Simulation summary

Task: estimate the PBEsol result for a hexagonal Ti2CoGa3(10-10) slab (space group P6_3/mmc) (slab thickness = 13.0 Å).
Answer: E_surf 1.65 J/m^2

Task: estimate the r²SCAN+rVV10 result for a tetragonal CoAuSn4(101) slab (space group P4/mmm) (slab thickness = 7.4 Å).
Answer: E_surf 0.69 J/m^2

Q: What does r2SCAN give for a monoclinic AuSnSbTe3(010) slab (space group P2_1/m) (slab thickness = 4.3 Å) (remark: doubtful: it includes the strain energy of another functional's geometry)?
A: The E_surf is 0.14 J/m^2.

Task: estimate the r²SCAN+rVV10 result for an orthorhombic Zr2CoSi(010) slab (space group Pmc2_1) (slab thickness = 15.9 Å).
Answer: E_surf 2.32 J/m^2

Q: What does r2SCAN give for a monoclinic Y6N5F(010) slab (space group C2/m) (slab thickness = 15.5 Å)?
A: The E_surf is 2.57 J/m^2.

Task: estimate the LDA result for a trigonal CaRu2O6(11-20) slab (space group P-31m) (slab thickness = 10.4 Å) (remark: doubtful: it includes the strain energy of another functional's geometry).
Answer: E_surf 1.25 J/m^2

Task: estimate the HSE06 result for a hexagonal Nb2CN(11-20) slab (space group P6_3/mmc) (slab thickness = 6.2 Å) (remark: doubtful: it includes the strain energy of another functional's geometry).
Answer: E_surf 2.38 J/m^2

Task: estimate the r²SCAN+SOC result for the (010) surface of Ta2Rh3 (space group Fdd2) (9.8 Å film).
Answer: E_surf 2.88 J/m^2

Q: What does r2SCAN give for the (001) surface of Ba3CaMg (space group Cmcm) (9.3 Å film)?
A: The E_surf is 0.35 J/m^2.

Task: estimate the r2SCAN result for a cubic PbF3(001) slab (space group Fm-3m) (slab thickness = 13.5 Å).
Answer: E_surf 0.18 J/m^2

Task: estimate the PET-OMAD-S (machine-learned potential) result for a Hf2AlC MAX phase(11-20) slab (slab thickness = 4.9 Å).
Answer: E_surf 2.39 J/m^2

Task: estimate the MS-PBEl result for a monoclinic Zr2VN2(100) slab (space group C2/m) (slab thickness = 9.0 Å) (remark: doubtful: it includes the strain energy of another functional's geometry).
Answer: E_surf 2.47 J/m^2